compound  case  functional  remark  decadic logarithm of the rate coefficient in s⁻¹ for reaction out of the adsorbed state at 250 °C
a-TiO2 (4.1 OH/nm²)  reaction O-[C4H12NSi]* + Hf(NMe2)4 → O-Hf(NMe2)3* + [C4H12NSi]NMe2* (Hf(NMe2)4 = tetrakis(dimethylamido)hafnium) at a full inhibitor layer of bis(dimethylamino)dimethylsilane (bound by SiMe2(NMe2)2 + H* → SiC4H12N* + C2H7N; 2.0 per nm²), surface cell area 1.46 nm², p = 10 Pa  transition-state theory on rev-vdW-DF2//r²SCAN+rVV10  not checked against measurements; from a constrained structure, not a true saddle; one patch of a glass that a learned potential made; the true top may be higher; with estimated vibrations  -2.0
a-SiO2 (4.1 OH/nm²)  reaction [C2H3O2]* + Ru(tmm)(CO)3 → [C2H3O2]Ru(tmm)(CO)2* + CO (Ru(tmm)(CO)3 = tricarbonyl(trimethylenemethane)ruthenium) at a full inhibitor layer of acetic acid (bound by AcOH + OH* → C2H3O2* + H2O; 3.4 per nm²), less one molecule per cell,, surface cell area 1.45 nm², p = 10 Pa  transition-state theory on HSE06-D3(BJ)//r²SCAN+rVV10  not checked against measurements; an unconfirmed saddle; one patch of a glass that a learned potential made; the slab has a lower form; with estimated vibrations  -6.2
a-Al2O3 (7.2 OH/nm²)  reaction Mo(C6H6)2 → Mo(C6H6)* + C6H6 at a full inhibitor layer of bis(dimethylamino)dimethylsilane (bound by SiMe2(NMe2)2 + H* → SiC4H12N* + C2H7N; 1.8 per nm²), surface cell area 1.11 nm², p = 10 Pa  transition-state theory on rev-vdW-DF2//r²SCAN+rVV10  not checked against measurements; from a constrained structure, not a true saddle; one patch of a glass that a learned potential made; the slab has a lower form; with estimated vibrations  -2.6
a-HfO2 (6.7 OH/nm²)  reaction [C4H9S]* + HfCp(NMe2)3 → NMe2* + [C4H9S]Hf(C5H5)(NMe2)2 (HfCp(NMe2)3 = (cyclopentadienyl)tris(dimethylamido)hafnium) at a full inhibitor layer of butanethiol (bound by BuSH + OH* → C4H9S* + H2O; 3.3 per nm²), less one molecule per cell,, surface cell area 1.19 nm², p = 10 Pa  transition-state theory on rev-vdW-DF2//r²SCAN+rVV10  not checked against measurements; from a constrained structure, not a true saddle; one patch of a glass that a learned potential made; the constraint may raise the top; the products lie above the transition state; with estimated vibrations  -2.8
clean (0001) facet of Ru  reaction Ru(dmbd)(CO)3 → Ru(dmbd)(CO)2* + CO* (Ru(dmbd)(CO)3 = tricarbonyl(2,3-dimethylbutadiene)ruthenium) at a full inhibitor layer of acetic acid (bound by AcOH → C2H3O2* + ½ H2; 7.6 per nm²), surface cell area 1.57 nm², p = 10 Pa  transition-state theory on rev-vdW-DF2//r²SCAN+rVV10  not checked against measurements; a surface atom is drawn up, over an unknown barrier; from a constrained structure, not a true saddle; other bonds change too; the inhibitors move aside, over an unknown barrier; the top may be a constrained point on the way into the layer; with estimated vibrations  -40.0
clean (111) facet of Cu  reaction [CH3S]* + HfCp(NMe2)3 → NMe2* + [CH3S]Hf(C5H5)(NMe2)2 (HfCp(NMe2)3 = (cyclopentadienyl)tris(dimethylamido)hafnium) at a full inhibitor layer of methanethiol (bound by MeSH → CH3S* + ½ H2; 6.1 per nm²), less one molecule per cell,, surface cell area 1.48 nm², p = 10 Pa  transition-state theory on rev-vdW-DF2//r²SCAN+rVV10  not checked against measurements; with estimated vibrations  -2.6
clean TiN(100) surface  reaction Ru(dmbd)(CO)3 → Ru(dmbd)(CO)2* + CO* (Ru(dmbd)(CO)3 = tricarbonyl(2,3-dimethylbutadiene)ruthenium) at a full inhibitor layer of butanal (bound by butanal → C4H7O* + ½ H2; 5.6 per nm²), surface cell area 1.78 nm², p = 10 Pa  transition-state theory on rev-vdW-DF2//r²SCAN+rVV10  not checked against measurements; a higher saddle may lie on the way; from a constrained structure, not a true saddle; the inhibitors move aside, over an unknown barrier; the true top may be higher; with estimated vibrations  -19.5
amorphous Si3N4 with 4.3 NH2 and 4.3 NH per nm²  reaction [C2H3O2]* + HfCp(NMe2)3 → NMe2* + [C2H3O2]Hf(C5H5)(NMe2)2 (HfCp(NMe2)3 = (cyclopentadienyl)tris(dimethylamido)hafnium) at a full inhibitor layer of acetic acid (bound by AcOH + NH2* → C2H3O2* + NH3; 4.3 per nm²), less one molecule per cell,, 1.16 nm² cell, gas at 10 Pa  transition-state theory on ωB97M-V//r²SCAN+rVV10  not checked against measurements; from a constrained structure, not a true saddle; its edge-sharing tetrahedra may be unusually reactive; one patch of a glass that a learned potential made; the slab has a lower form; with estimated vibrations  -4.8
bare W(110)  reaction [C5H4N]* + Mo(CO)6 → [C5H4N]Mo(CO)5* + CO at a full inhibitor layer of pyridine (bound by pyridine → C5H4N* + ½ H2; 4.7 per nm²), less one molecule per cell,, 1.48 nm² cell, gas at 10 Pa  transition-state theory on optB88-vdW//r²SCAN+rVV10  not checked against measurements; from a constrained structure, not a true saddle; other bonds change too; the top may be a constrained point on the way into the layer; with estimated vibrations  -4.8
H-capped silicon (100)-(2×1) surface, one H on each atom of the dimers  reaction Si-H* + GeH4 → Si-GeH3* + H2, surface cell area 1.18 nm², p = 10 Pa  transition-state theory on optB88-vdW//r²SCAN+rVV10  r2SCAN+rVV10 missed its lab check on sticking probabilities; a lower path may exist; with estimated vibrations  -8.1
hydroxylated monoclinic ZrO2(-111), with 4.5 bridging OH per nm²  reaction BuSH → SBu* + H* (by S-H scission; BuSH = butanethiol), 1.33 nm² cell, gas at 10 Pa  transition-state theory on HSE06-D3(BJ)//r²SCAN+rVV10  r2SCAN+rVV10 missed its lab check on sticking probabilities; includes a rearrangement of the surface  11.6